DFT results

Formula	Method	Remark	Result
Pb3Mo/a-ZrO2 gate stack	r2SCAN	a learned potential made the glass	work function of the parted electrode 3.940 eV; unrelaxed work of separation 0.233 J/m²
platinum (001) on an indium oxide (11−20) (corundum type) substrate	r2SCAN+rVV10 with HSE06 band edges	-	electron barrier -0.06 eV